DFT results

Crystal	Space group	Case	Theory	Result
CoAgS2 (01-15) surface	No. 166	terminated by half a layer of Ag, with S beneath	DFT (r2SCAN)	surface energy 0.77 J/m2
rocksalt gallium telluride (110) surface	No. 225	GaTe-terminated, with GaTe beneath	DFT (r2SCAN)	tensile surface stress averaged over directions 1.3 N/m
Sn2Zn2Sr (001) surface	No. 11	Sr-terminated, with Sn beneath and, on the other side, Zn-terminated, with 2 Sn beneath	DFT (r2SCAN)	mean surface energy 0.82 J/m²; mean tensile surface stress averaged over directions -0.6 N/m
Ba2MgReO6	Fm-3m	(111) surface, ending in BaO3 over Re	DFT (r2SCAN)	work function 2.50 eV